compound, case, method, remark, result
amorphous indium gallium zinc oxide with an atomic ratio of In:Ga:Zn = 2:1:2, "O atom (bonded to 1 In, 1 Ga and 2 Zn; 3.16 Å from the defect) at an O vacancy (charge +2; the missing O was bonded to 2 In and 1 Ga; nearest metals Ga at 2.0 Å, In at 2.2 Å, In at 2.5 Å, Ga at 3.3 Å and Zn at 3.6 Å)", r2SCAN meta-GGA, such values missed their lab check; a learned potential made the glass; includes a lasting rearrangement of the glass, ¹⁷O quadrupole coupling constant (C_Q) 2.38 MHz; quadrupole asymmetry parameter η 0.68
amorphous indium zinc oxide with an atomic In:Zn ratio of 1:5, "O atom (bonded to 1 In and 3 Zn at 2.00 to 2.08 Å), defect-free, quenched sample 6", HSE06 on r2SCAN geometries, such values missed their lab check; a learned potential made the glass, ¹⁷O quadrupole coupling constant (C_Q) -2.63 MHz